First-principles data

Ag2 Al1 Ga1 Mg12 (Cmmm); DFT-PBEsol; near-Fermi-level density of states (DOS, window half-width ≈ 0.4 eV) 0.381 states/eV per atom
Ag1 In3 Ni8 (R3m), pressurized to 7.5 GPa; r2SCAN-L; near-Fermi-level density of states (DOS, window half-width ≈ 0.4 eV) 1.021 states/eV per atom